Computed values

The As knock-on in cubic aluminum arsenide (AlAs) (F-43m) (primary knock-on atom with 4 bonds to Al, initial kinetic energy 17.2 eV, directed along [0.75 0.4 1], 54° from head-on with a bonded neighbor, aimed 1.4 Å wide of the As atom 3.8 Å ahead, one 144-atom simulation at 0 K) was studied in PBEsol on r2SCAN geometries (remark: not checked against measurements), where its maximum potential energy along the trajectory relative to the perfect crystal equals 11.94 eV.

Vacancy-mediated iridium diffusion in cubic hafnium nitride (HfN) (Fm-3m) (on the Hf sublattice, in a pair with one Hf vacancy) was studied in r²SCAN (remark: this method missed its lab check), where its Q at fixed vacancy concentration equals 2.76 eV.

Within ωB97X-D3(BJ), the product complex of the gas-phase ligand exchange Ru(CH2CHCH2)2(cod) + BH3 → RuH(CH2CHCH2)(cod) + BH2CH2CHCH2 (singlet; cod: 1,5-cyclooctadiene) is found to have an entropy relative to the separated reactants at 298 K and 1 bar of -128.7 J/(mol K), a Ru–B distance for the extra bond between the two reactants of 2.22 Å, a MBO(Ru–B) for the additional bond between reactants 1 and 2 of 0.42, a Ru–H distance for the extra bond between the two reactants of 1.75 Å, a MBO(Ru–H) for the additional bond between reactants 1 and 2 of 0.35 and a Hirshfeld partial charge summed over the first reactant's atoms of 0.17 e.

Within PBE0-D3(BJ)/SMD//B3LYP-D4, the aqueous cleavage of the Si-N bond of Si(NH2)2(OH)-N(SiH3)2 (a cluster model of silicon nitride) by HF with H3PO4 (3 further explicit waters, etchant at 1 mol/L, its parts already together, associative path) (remark: this method missed its lab check) is found to have a Gibbs free energy of the Si–N-cleavage TS7 relative to the free reactants at 25 °C of -47.7 kJ mol⁻¹ and a Gibbs free energy change from the separated reactants to the product complex at 25 °C of -102.9 kJ mol⁻¹.

The reaction WF6 → WF5* + F* (dissociative adsorption) on clean monoclinic WO3(001) (A = 1.08 nm² per surface cell) was studied in transition-state theory on rev-vdW-DF2//r2SCAN+rVV10 (remark: r2SCAN+rVV10 missed its lab check on barriers), where its decadic logarithm of the rate per available site in 1/s, from the gas phase over the barrier, at 1 Torr and 100 °C equals -2.4, its decadic logarithm of the rate per available site in 1/s, from the gas phase over the barrier, at 1 Torr and 200 °C equals -1.9, its decadic logarithm of the rate per available site in 1/s, from the gas phase over the barrier, at 1 Torr and 300 °C equals -1.5, its decadic logarithm of the rate per available site in 1/s, from the gas phase over the barrier, at 1 Torr and 400 °C equals -1.3, its log10 of the rate constant in s⁻¹ from the adsorbed state at 100 °C equals 3.5 and its log10 of the rate constant in s⁻¹ from the adsorbed state at 200 °C equals 5.1.

Within transition-state theory on HSE06//r2SCAN+rVV10 with r2SCAN+rVV10's prefactor, a single F adatom on monolayer 1T-PtS2 (remark: the same calculation in r2SCAN+rVV10 missed its lab check on barriers) is found to have a single-path hopping rate in the most favourable direction at 25 °C of 0.0086 s⁻¹, a single-path hopping rate in the most favourable direction at 100 °C of 8.8 s⁻¹, a single-path hopping rate in the most favourable direction at 250 °C of 24000 s⁻¹ and a single-path hopping rate in the most favourable direction at 400 °C of 2e+06 s⁻¹.

Within RPBE//rev-vdW-DF2, the elementary step Co(CO)3(NO)* → Co(CO)3* + NO* on the Al/Co termination of CoAl(110) in the presence of 17.6 preadsorbed Co atoms/nm² (in-plane cell area 0.91 nm²) (remark: may include the slab's own magnetism; it may split as it lands; no saddle was found on the path) is found to have an energy of the highest point on the proposed path relative to the adsorbed reactant of 0.78 eV.

Within ωB97M-V/SMD//B3LYP-D4, the aqueous cleavage of the Si-C bond of SiF3-CH2Cl (a cluster model of a low-k film, as made or after a plasma) by acid hydrolysis with H3O⁺ (3 further explicit waters, etchant at 1 mol/L, associative path) (remark: this method missed its lab check; probably too high, as the hydronium must stay beside the bond) is found to have a relative electronic energy of the pre-reactive complex (separated reactants set to zero) of -19.1 kJ mol⁻¹, a ΔE_el(separated reactants → TS1, Si–O formation + H transfer) of 14.5 kJ mol⁻¹, a ΔE_elec of the intermediate (adduct) vs. separated reactants of -9.6 kJ mol⁻¹, an electronic energy of the second transition state relative to the separated reactants (Si-O forms, Si-C breaks and H transfer) of 115.9 kJ/mol and an electronic energy change from the isolated reactants to the product complex of -109.7 kJ mol⁻¹.

Within HSE06 on r2SCAN geometries, an O atom (bonded to 1 Ga and 3 Zn; 2.82 Å from the defect) at an O vacancy (charge +2; the missing O was bonded to 1 Ga and 2 Zn; nearest metals Zn at 2.0 Å, Zn at 2.7 Å, Ga at 2.7 Å, Zn at 2.8 Å and Zn at 3.0 Å) in amorphous oxide of Ga and Zn in the atomic ratio 1:5 (remark: such values missed their lab check; a learned potential made the glass; includes a lasting rearrangement of the glass) is found to have a ¹⁷O C_Q of -3.54 MHz.

Hf(NMe2)4 adsorbed on bare tetragonal SrTiO3(001), TiO2-ended (coverage 0.83 per nm², reacted: split into HfC6H18N3 (on O and Ti) and C2H6N (on Ti), 1 Hf-N bond opened) was studied in r2SCAN+rVV10 (remark: not checked against measurements; the real surface's reconstruction is left out; other products may be lower), where its adsorption energy of the reacted state relative to the gas-phase molecule (negative if exothermic) equals -5.47 eV.

Within harmonic transition-state theory on RPBE//rev-vdW-DF2, the dissociation of adsorbed CH3CH2I into adsorbed C2H5 and I on CH2CHCH2-precovered Mo(110) (2.7 CH2CHCH2 per nm²) (in-plane cell area 1.12 nm²) is found to have a log10(k_f/s⁻¹) at 200 °C of 9.2, a log10(k_f/s⁻¹) at 300 °C of 9.8, a log10(k_f/s⁻¹) at 400 °C of 10.3 and a 300 °C reverse rate constant per site at unit coverages, log10(k/s⁻¹) of -2.6.

Within r2SCAN+rVV10, the reaction ZnEt* → Zn* + Et* (further dissociation; following ZnEt2 → ZnEt* + Et*; the grafted Zn is bonded to three W of the surface) on bare W(110) (1.13 nm² cell) (remark: not checked against measurements) is found to have an energy of reaction of -0.01 eV and a reaction energy for forming the product at the most favorable site found of -0.65 eV.

F-43m GaP with [Cd_Ga] = 1.5×10²¹ cm⁻³ (6.25% of Ga sites) (periodically repeated neutral dopants, lattice constants fixed at the undoped r2SCAN values, no SOC) was studied in HSE06 on r2SCAN geometries (remark: this method missed its lab check), where its calculated energy gap change of the dopant-free host with an equal number of holes in a homogeneous neutralizing background equals 0.012 eV, its optical mass m_opt with the acceptors replaced by host atoms and jellium at the same hole count equals 0.475 m_0 and its unscreened plasmon energy of the undoped host at matched hole density in a homogeneous neutralizing background equals 2.12 eV.

Within LAK on r2SCAN geometries, an In atom (bonded to 6 O; 3.56 Å from the defect) at interstitial H (charge +1; as a hydroxyl; nearest metals Ga at 2.6 Å, In at 2.7 Å, In at 2.7 Å, Ga at 3.0 Å and Zn at 3.4 Å) in non-crystalline InGaZnO4 (remark: such values missed their lab check, which had only other elements; a learned potential made the glass; includes a lasting rearrangement of the glass) is found to have a ¹¹⁵In quadrupolar coupling constant C_Q of 79 MHz.

hexagonal tantalum nitride (TaN) (P-6m2) (structure type WC, compressive load ∥ [0001], other σ_ij = 0) was studied in r²SCAN (remark: past the first instability in r2SCAN), where its ε_trans along [2-1-10] at ε_axial = −20% equals 5.3 %.

[Ce(C5H7NO4)(H2O)5]+ (solvent: water) (square antiprismatic, doublet, ligand bound by 1 amine N and 2 carboxyl O; ligand, in any protonation state: L-glutamate) was studied in ωB97M-V/SMD//B3LYP-D4 with no outer waters, where its q_IAO(Ce) equals 1.44 e, its intrinsic atomic orbital charge on the L-glutamate ligand equals -1.17 e, its average intrinsic atomic orbital (IAO) charge per coordinated water molecule equals 0.15 e, its most positive IAO partial charge among the hydrogen atoms equals 0.429 e and its spin population ρ_s(Ce) equals 1.01.